First-principles data

* PdNiGe2 (P21/m), (010) surface, 3.5 Å film: PBEsol E_vac − EF 4.6 eV
* argentic oxide (AgO) (P21/c), (001) face, 8.1-Å-thick slab: PBE E_vac − EF 6.0 eV
* PtPdSi (I-4m2), (100) face, 6.1-Å-thick slab: PBEsol E_vac − EF 5.0 eV
* PtPdZn2 (Cmcm), (001) face, 8.1-Å-thick slab: PBEsol E_vac − EF 4.7 eV